With DFT-PBEsol, we obtain for SnCdK2S4 [C2] a calculated lowest direct band-gap energy E_dir of 1.886 eV.